DFT results

| formula | symmetry | case | functional | remark | result |
|---|---|---|---|---|---|
| InGaZnO4 (amorphous, quench rate = 270 K/ps) | - | O atom (of those within 4 Å) whose 1s level changes most at an O vacancy (charge +2) | r²SCAN with a full core hole | such values missed their lab check; a learned potential made the glass; some sites aren't minima in HSE06; some sites include a lasting rearrangement of the glass | O K-edge XAS onset energy averaged over 16 sites (at a cross section of 0.25 Mb, broadened by 1 eV, aligned to the experimental ZnO peak) 531.86 eV; photon energy at which the O K-edge absorption cross-section rises to 0.25 Mb (lowest of 16 sites, 1 eV broadening, calibrated on the experimental ZnO peak) 530.27 eV; O K-edge XANES onset energy (maximum across 16 sites, 0.25 Mb cross-section criterion, 1 eV broadening, energy scale aligned with the measured ZnO peak) 532.72 eV; standard deviation (1σ) of the O K-edge absorption onset over 16 sites 0.79 eV; mean O K-edge onset energy of the 3 sites coordinated by 1 In and 2 Ga (at a cross section of 0.25 Mb, 1 eV broadening, aligned to the experimental ZnO peak) 532.25 eV; mean O K-edge NEXAFS onset of the 4 sites having 1 In, 1 Ga and 2 Zn as bonded neighbours (threshold of 0.25 Mb, spectra broadened by 1 eV and calibrated to the experimental peak of ZnO) 532.07 eV |
| gas-phase reaction SiCl3OCH3 → SiHCl3 + HCHO | - | - | transition-state theory on ωB97M-V//PBE0-D3(BJ) with Lindemann falloff | this method missed its lab check on main-group rates | log10 of the rate coefficient in s⁻¹ at 300 °C with N2 as bath gas at 100 Pa -18.2 |
| the gas-phase ligand exchange Cu(Me-amd) + AlH3 → CuH + AlH2(Me-amd) | - | Me-amd: N,N'-dimethylacetamidinate | transition-state theory with Eckart tunneling on PBE0-D3(BJ)//ωB97X-D3(BJ) | not checked against measurements; in ωB97M-V at 300 °C it's limited by collisions, so only an upper bound; overstated, as the saddle lies below the reactants; the pair may be trapped as a complex | log₁₀ of the rate coefficient in cm³ molecule⁻¹ s⁻¹ at 100 °C in the high-pressure limit -9.4; log₁₀ of the rate coefficient in cm³ molecule⁻¹ s⁻¹ at 200 °C in the high-pressure limit -9.3; log₁₀ of the rate coefficient in cm³ molecule⁻¹ s⁻¹ at 300 °C in the high-pressure limit -9.3; log₁₀ of the rate coefficient in cm³ molecule⁻¹ s⁻¹ at 400 °C in the high-pressure limit -9.2 |
| Si36O75H6 model of amorphous SiO2 with a 1:6 OH-to-Si ratio | - | reaction Si-OH + HCl → Si-Cl + H2O of one molecule with one Si-OH bond, at one 1.62 Å bond picked as typical, with the attacked Si bonded to 4 O, and the leaving O to 1 H and 1 Si at an angle of 122° to the bond, before the molecule comes | r²SCAN+rVV10 | the glass is a bond-switching model | net Bader charge of the silicon atom under attack 3.26 e; Bader charge on the leaving O atom -1.47 e |
| wurtzite GaN | P63mc | interstitial Ta, in its lowest form at each charge | hybrid DFT (HSE06) | the same atoms are lower as another defect; not checked against measurements | charge-state transition level (3+/2+) referenced to the VBM 2.20 eV; pressure coefficient of ε(+3/+2) − E_V 0 meV/GPa; ∂(E_CBM − ε(+3/+2))/∂P 38 meV/GPa |
| H2O(a) → OH(a) + H(a) on the Ir(111) surface with a preadsorbed oxygen density of 5.8 atoms/nm² | - | cell cross-section 1.03 nm^2 | rev-vdW-DF2 | this method missed its lab check on clean surfaces' barriers | forward activation barrier from the adsorbed reactant 1.06 eV; reverse activation energy relative to the separately adsorbed products 0.60 eV; transition-state energy relative to that on the clean surface, both referenced to the gas phase 0.02 eV |
| aqueous-phase scission of the scandium–oxygen bond in Sc(OH)2(H2O)-OSc(OH)2(H2O) (a molecular model for Sc2O3) by the HF2⁻ ion | - | 1 M etchant, 3 more waters treated explicitly, bond from the metal to the incoming group forms first | PBE0-D3(BJ)/SMD//B3LYP-D4 | this method missed its lab check; the change with temperature is unreliable; the metal has fewer neighbors than in many solids, so may react far more easily than its film; the metal may hold too few waters; ωB97M-V's barriers on metals are below measured ones; forms with a further bridge, which can be much lower, were left out | log₁₀(k_TST/s⁻¹) per bond (80 °C, [etchant] = 1 M) 5.8 |
| amorphous In-Ga-Zn-O (In:Ga:Zn = 2:1:3) | - | Zn atom (neighbours O at 1.87, 2.06 and 2.09 Å; H at 1.61 Å; nearest metal Zn at 2.70 Å; 1.61 Å from the defect) at interstitial H (charge -1; as H on metal; nearest metals Zn at 1.6 Å, Zn at 1.9 Å, Zn at 2.1 Å, Zn at 2.3 Å and Zn at 3.0 Å) | DFT (r2SCAN) | such values missed their lab check; a learned potential made the glass; usually not the lowest form at this charge; the sign means little, as η is near 1 | zinc-67 quadrupolar coupling C_Q 37.9 MHz; asymmetry parameter of the nuclear quadrupole interaction 0.87 |